Calculated properties

r²SCAN on HSE06 geometries predicts that interstitial Os in diamond cubic Si (Fd-3m) (charge -1, spin 1/2, about D2d symmetry, nucleus: Si with 4 Si at 2.30 to 2.35 Å, 4.77 Å from the atom with the most spin, mean of 4 alike) has a N↑ − N↓ in the atom's Voronoi cell of 0.001 electrons.